DFT results

[PBEsol] IrNi3Ru6Al2 (space group P3m1): V/N = 12.9 Å3/atom
[PBEsol+D3] carbon disulphide (space group Cmce, #64): calculated E_g = 3.41 eV
[EV93] CClN (space group Imm2, #44): direction-averaged hole mass m_h (harmonic mean) = 1.875 mₑ
[PBEsol] Al2B4As3PSb2 (space group Cm, #8), +1.5% uniaxial strain parallel to [010]: calculated minimum direct band gap = 0.380 eV